Simulation summary

## 4H-SiC, scandium–carbon defect pair (Sc<sub>Si</sub>–C<sub>i</sub>), 4H, Q = -1, Si–C bonds of 1.88–1.89 Å (4 bonds) at the Si site and 1.89 Å (4 bonds) at the C site
r2SCAN meta-GGA results
remark: such values missed their lab check
defect-induced change in the 1s binding energy of one carbon atom 1.1 Å from the center of the defect (initial-state model, relative to the perfect crystal): 0.10 eV
defect-induced change in the 1s binding energy of one carbon atom 1.5 Å from the center of the defect (initial-state model, relative to the perfect crystal): -0.92 eV
initial-state E<sub>B</sub>(defective) − E<sub>B</sub>(pristine) for C 1s, averaged over 2 atoms 2.3 Å from the defect center: -1.49 eV
defect-induced change in the 2p binding energy of one silicon atom 2.7 Å from the center of the defect (initial-state model, relative to the perfect crystal): -0.87 eV
defect-induced change in the 2p binding energy of one silicon atom 2.8 Å from the center of the defect (initial-state model, relative to the perfect crystal): -0.51 eV
initial-state E<sub>B</sub>(defective) − E<sub>B</sub>(pristine) for Si 2p, averaged over 2 atoms 2.9 Å from the defect center: -0.25 eV